monoclinic In2TeSe (Cm), isolated sheet, 4 ML / rVV10 (remark: doubtful) / electron affinity χ 4.74 eV
BiPO4 (Cmcm), (100) surface, 10.5 Å film / HSEsol / electron affinity χ 3.72 eV
trigonal LaLi3As2 (P-3m1), (10-10) facet, 11.2 Å thin film / vdW-DF2 / electron affinity χ 3.81 eV
scheelite-type scandium orthovanadate (I4_1/a), (001) facet, 10.5 Å thin film / HISS / electron affinity χ 4.78 eV